Simulation summary

CsRbNbCl<sub>4</sub>Br<sub>2</sub> (I-4m2), -1.5% uniaxial strain along [001]; r2SCAN-L; DOS within ~0.2 eV of E<sub>F</sub> 1.274 states/eV per atom
Ni<sub>4</sub>In (Imma); HSE06 hybrid DFT; DOS within ~0.2 eV of E<sub>F</sub> 0.354 states/eV per atom; spin polarisation near the Fermi level -27.23 %; max. atomic spin moment m<sub>s</sub> 0.867 μ_B
AlAs<sub>2</sub>GaN<sub>4</sub> (I-4); r2SCAN meta-GGA; DOS within ~0.2 eV of E<sub>F</sub> 0.207 states/eV per atom
CoFe3 (R-3m); DFT (PBEsol); DOS within ~0.2 eV of E<sub>F</sub> 0.753 states/eV per atom; mean magnitude of the group velocity on the Fermi surface 3.812 10⁵ m/s; spin polarisation near the Fermi level -3.69 %; max. atomic spin moment m<sub>s</sub> 2.396 μ_B
Ni<sub>2</sub>In (P-3m1); r2SCAN meta-GGA; DOS within ~0.2 eV of E<sub>F</sub> 0.645 states/eV per atom; structural energy difference relative to the P63/mmc form -28.16 meV/atom
AgCu<sub>5</sub> (R32), on the lattice of RhCu5; DFT (PBEsol); DOS within ~0.2 eV of E<sub>F</sub> 0.320 states/eV per atom
Zr<sub>4</sub>CrMn<sub>3</sub> (P4/mmm); r2SCAN meta-GGA; DOS within ~0.2 eV of E<sub>F</sub> 1.137 states/eV per atom; spin polarisation near the Fermi level -47.76 %; max. atomic spin moment m<sub>s</sub> 3.181 μ_B
Ti<sub>4</sub>Ni (I4/m); r2SCAN meta-GGA (remark: doubtful: the average over energy may be far from the value at the Fermi level itself, and can even change the other way); DOS within ~0.2 eV of E<sub>F</sub> 1.234 states/eV per atom
EuAuP (I-4m2); r2SCAN meta-GGA; DOS within ~0.2 eV of E<sub>F</sub> 1.117 states/eV per atom; spin polarisation near the Fermi level 90.73 %; polycrystalline shear modulus in the Voigt-Reuss-Hill approximation 35.28 GPa; polycrystalline Young's modulus (Hill) 92.12 GPa; stiffness matrix element C11 129.9 GPa; stiffness matrix element C12 39.92 GPa
ScTiHfN (P-3m1); TPSS; DOS within ~0.2 eV of E<sub>F</sub> 0.752 states/eV per atom
BaInSiF (P4/nmm); SCAN+rVV10; DOS within ~0.2 eV of E<sub>F</sub> 0.104 states/eV per atom
Pt5NiAg4 (P4/mmm); AM05; DOS within ~0.2 eV of E<sub>F</sub> 0.838 states/eV per atom; spin polarisation near the Fermi level -19.31 %; max. atomic spin moment m<sub>s</sub> 0.678 μ_B
PbHg2SeTe2 (I4/mmm); DFT-LDA; DOS within ~0.2 eV of E<sub>F</sub> 0.407 states/eV per atom
Sr<sub>2</sub>LiAuIn<sub>4</sub> (Amm2); AM05; DOS within ~0.2 eV of E<sub>F</sub> 0.433 states/eV per atom
Mo<sub>4</sub>Cr (I4/m); DFT (PBEsol); DOS within ~0.2 eV of E<sub>F</sub> 0.677 states/eV per atom
CaAu5Ga2 (Immm), on the lattice of CaAu5Si2; r2SCAN meta-GGA; DOS within ~0.2 eV of E<sub>F</sub> 0.403 states/eV per atom
quaternary Heusler MnRhCoSn; PBEsol+SOC; DOS within ~0.2 eV of E<sub>F</sub> 0.298 states/eV per atom; max. atomic spin moment m<sub>s</sub> 3.486 μ_B; largest orbital moment magnitude on any atom 0.050 μ_B
VNi2Pb (P21/m); BEEF-vdW; DOS within ~0.2 eV of E<sub>F</sub> 1.022 states/eV per atom
Mn<sub>3</sub>CuAl<sub>4</sub> (Pmmm), +2.4% biaxial strain in the (001) plane, other dimensions held; MS-B86bl; DOS within ~0.2 eV of E<sub>F</sub> 0.583 states/eV per atom; spin polarisation near the Fermi level -47.22 %; max. atomic spin moment m<sub>s</sub> 2.792 μ_B
Ru<sub>4</sub>NiSi<sub>5</sub> (C2/m); DFT (PBEsol); DOS within ~0.2 eV of E<sub>F</sub> 0.533 states/eV per atom
Hf<sub>5</sub>MoNi<sub>4</sub> (P4/mmm); DFT (PBEsol); DOS within ~0.2 eV of E<sub>F</sub> 0.925 states/eV per atom; polycrystalline shear modulus in the Voigt-Reuss-Hill approximation 49.86 GPa; polycrystalline Young's modulus (Hill) 135.8 GPa; stiffness matrix element C11 233.2 GPa; stiffness matrix element C12 136.1 GPa; stiffness matrix element C13 129.3 GPa
LiTiPb2O6 (I4/m); DFT (PBEsol); DOS within ~0.2 eV of E<sub>F</sub> 0.314 states/eV per atom
Fe<sub>3</sub>Al<sub>3</sub>Si (R-3m); DFT (PBEsol); DOS within ~0.2 eV of E<sub>F</sub> 0.791 states/eV per atom; polycrystalline shear modulus in the Voigt-Reuss-Hill approximation 112.1 GPa; polycrystalline Young's modulus (Hill) 278.0 GPa; stiffness matrix element C11 342.7 GPa; stiffness matrix element C12 109.6 GPa; stiffness matrix element C13 95.28 GPa
NpPt (Cmcm); DFT-LDA; DOS within ~0.2 eV of E<sub>F</sub> 3.908 states/eV per atom; mean magnitude of the group velocity on the Fermi surface 1.005 10⁵ m/s; spin polarisation near the Fermi level 83.68 %; max. atomic spin moment m<sub>s</sub> 3.376 μ_B
TiNi<sub>4</sub>Au (F-43m), at 5 GPa; r2SCAN meta-GGA; DOS within ~0.2 eV of E<sub>F</sub> 0.599 states/eV per atom
Pb<sub>2</sub>GeSiP<sub>4</sub> (I-4), on the lattice of Hg2GeSiP4; DFT (PBEsol); DOS within ~0.2 eV of E<sub>F</sub> 0.329 states/eV per atom
MoSnS<sub>2</sub>Se<sub>2</sub> (R3m), at 3 GPa; DFT-LDA; DOS within ~0.2 eV of E<sub>F</sub> 0.233 states/eV per atom
Co<sub>3</sub>CuAg<sub>4</sub> (P4/mmm); DFT (PBEsol); DOS within ~0.2 eV of E<sub>F</sub> 1.029 states/eV per atom; spin polarisation near the Fermi level -72.84 %; max. atomic spin moment m<sub>s</sub> 1.763 μ_B
V2MnAl (P42/mmc); LAK; DOS within ~0.2 eV of E<sub>F</sub> 0.511 states/eV per atom
1T-niobium disulfide, +2% uniaxial strain along [11-20], other dimensions held; vdW-DF; DOS within ~0.2 eV of E<sub>F</sub> 0.669 states/eV per atom; mean magnitude of the group velocity on the Fermi surface 4.093 10⁵ m/s
TiGa<sub>3</sub> (Pm-3m); r2SCAN meta-GGA; DOS within ~0.2 eV of E<sub>F</sub> 0.537 states/eV per atom; mean magnitude of the group velocity on the Fermi surface 5.815 10⁵ m/s
CrB-type niobium monoboride, +1% uniaxial strain along [100]; r2SCAN meta-GGA; DOS within ~0.2 eV of E<sub>F</sub> 0.231 states/eV per atom; mean magnitude of the group velocity on the Fermi surface 6.039 10⁵ m/s; total energy per atom referenced to zero strain 1.483 meV/atom; uniaxial stress (tension positive) 4.145 GPa